First-principles data

crystal & space group & functional & remark & configurational energy relative to the ordered Cmc21 structure containing 33% unlike pairs [meV/atom] \\
\hline
monoclinic Zn₂MgO₃ & Cm, #8 & PBEsol+D3 & doubtful: it includes the strain energy of another functional's geometry & -1.100 \\